{"formula": "orthorhombic HgZn2Te3", "sg": "No. 44", "xc": "PBEsol", "remark": "without LO-TO splitting", "highest optical phonon frequency at Γ [cm^-1]": 183}
{"formula": "(10-10)-oriented hexagonal Ti2TaZn6 surface", "sg": "No. 191", "case": "18.9 Å film", "xc": "HSEsol", "remark": "doubtful: it includes the strain energy of another functional's geometry", "surface energy per unit area [J/m2]": 1.89}